Calculated properties

| Crystal | Space group | Method | Result |
|---|---|---|---|
| Ti₂Rh₃Ir₃ | Pm | DFT (r2SCAN) | DOS at EF with SOC 0.72 per eV per atom; cohesive energy including spin-orbit coupling 6.22 eV per atom |
| Sr₂NiSn₆ | P-3m1 | DFT (r2SCAN) | DOS at EF with SOC 0.42 per eV per atom |
| Ru3PtAl4 | R-3m | DFT (r2SCAN) | DOS at EF with SOC 0.28 per eV per atom; cohesive energy including spin-orbit coupling 5.63 eV per atom |
| RuIrTe₄ | P2₁/c | DFT (r2SCAN) | DOS at EF with SOC 0.66 per eV per atom |